Simulation summary

selenium dioxide (P2$_1$2$_1$2$_1$, No. 19), point defect Sb$_{Se}$, 1 in 8 | rVV10 | total magnetic moment per cell: 1 Bohr magnetons | largest atomic spin magnetic moment: 0.138 Bohr magnetons
CrPd$_6$Ru$_2$ (Immm, No. 71) | MACE-MPA-0 (machine-learned potential) | cell volume per atom: 14.9 A^3/atom
GeSi6 (I41/amd), As substituting for Si (site 2 of 3), 8.33% As | r²SCAN | lattice parameter along the a axis: 3.890 angstrom | c lattice constant: 38.12 angstrom | average distance from the dopant site to its 4 nearest neighbors: 2.409 angstrom | relative change in volume per atom: 0.550 %
SnS2 (R-3m) | CAM-B3LYP | computed largest eigenvalue gap in the neighborhood of the Fermi level: 4.891 eV | computed ε(lowest unoccupied) − ε(highest occupied): 4.891 eV [experimental value: SnS2 (P-3m1): band gap 2.2 eV (n-type)]
rock-salt indium arsenide (Fm$\bar{3}$m, No. 225), point defect Si$_{As}$, 3.7% Si | HSE06 | density of states within about 0.4 eV of the Fermi energy: 0.426 states/eV per atom
tricopper silicide (Pmmn, No. 59), point defect Ni$_{Cu}$ (site 1 of 2), 1 in 24 | PET-OMat-S (machine-learned potential) | substitution energy E$_{sub}$: -0.53 eV
Co2ZnSn4 (R-3m) | BLYP | density of states within about 0.2 eV of the Fermi energy: 0.524 states/eV per atom
Pd$_6$CuGa$_5$(001) (P2/m, No. 10), 12.3 Å film | PBEsol | surface energy: 1.11 J/m²
Hf3Ti2In (Cmmm), (010) surface, 6.6 Å film | r²SCAN | computed energy band gap: 0.00 eV
ordered Mg$_{0.4}$Zn$_{0.6}$O (C2, No. 5) | HSE06 | mean bond length at the O site for 4-fold coordination: 1.976 angstrom
Ta$_4$Nb$_2$VC$_7$ (R3m, No. 160), point defect Sn$_{Ta}$ (site 3 of 4), 25% Sn | HSE06 | density of states within about 0.4 eV of the Fermi energy: 0.221 states/eV per atom
SrMnZrN$_3$(010) (P2$_1$/m, No. 11), 9.9 Å film | HSE06 (remark: doubtful) | VBM depth below vacuum: 3.23 eV
Mg$_2$ZnSnSe$_4$ (I$\bar{4}$2m, No. 121) | HSE06 | formation energy: -0.91 eV per atom
BaMg$_5$Ga$_2$ (Immm, No. 71) | r²SCAN | lattice parameter along the a axis: 4.516 angstrom | unit-cell edge length b: 8.169 angstrom | c lattice constant: 10.86 angstrom
CrHfAs$_2$ (P$\bar{3}$m1, No. 164), point defect Sc$_{Hf}$, 1 in 8 | r²SCAN | lattice parameter along the a axis: 3.718 angstrom | c lattice constant: 6.192 angstrom | average distance from the dopant site to its 8 nearest neighbors: 2.823 angstrom | relative change in volume per atom: 0.232 %
BaAg$_2$F$_8$ (I422, No. 97), point defect O$_{i}^{×}$, 33-atom cell, from the pure elements | SevenNet-0 (machine-learned potential) (remark: doubtful: it relaxed to a cell whose proportions differ from the given one's by over 8%) | E$_{form}$: 1.66 eV
Ca$_3$MgIn$_4$(110) (P4/mmm, No. 123), 5.3 Å film | HSEsol (remark: doubtful: it includes the strain energy of another functional's geometry) | surface energy: 0.64 J/m²
Ca$_3$Al$_2$As$_4$ (C2/c, No. 15), point defect Ga$_{Al}$, 1 in 8 | r2SCAN0 | computed largest eigenvalue gap in the neighborhood of the Fermi level: 2.561 eV | computed ε(lowest unoccupied) − ε(highest occupied): 2.561 eV
Ba$_2$Au$_5$Ga (I4mm, No. 107) | MACE-MPA-0 (machine-learned potential) (remark: without LO-TO splitting) | top zone-centre optical mode: 151 cm⁻¹
Na$_3$LiWO$_5$ (P$\bar{1}$, No. 2), point defect V$_{O}^{×}$ (site 4 of 5), 40-atom cell | HSE06 | mean radial shift ⟨Δr⟩ of the defect's first neighbours (negative if inward): 0.033 angstrom | maximum change in position of a host atom: 0.180 angstrom
La2HfZrO7 (Imma), neutral La vacancy (site 2 of 2), 44-atom cell | r²SCAN | total magnetic moment per cell: 2.969 Bohr magnetons | largest atomic spin magnetic moment: 0.375 Bohr magnetons
Ca$_4$CuGa (I422, No. 97) | HSE06 | density of states within about 0.4 eV of the Fermi energy: 0.693 states/eV per atom
ScOCl, Te substituting for Cl in a sheet, 1 in 8 | r²SCAN | substitution energy E$_{sub}$: 3.36 eV
TlNiGaF$_6$(11$\bar{2}$0) (P312, No. 149), 10.4 Å film | r2SCAN+rVV10 (remark: doubtful: it includes the strain energy of another functional's geometry) | surface energy: 0.62 J/m²